Simulation summary

crystal  symmetry  method  remark  energy of mixing from Pb2MgGeS4 and Pb2MgGeSe4 in the Pmm2 structure [meV/atom]
orthorhombic Ge2Mg2Pb4S7Se  Fmm2, orthorhombic  MN15  doubtful: it includes the strain energy of another functional's geometry  5.230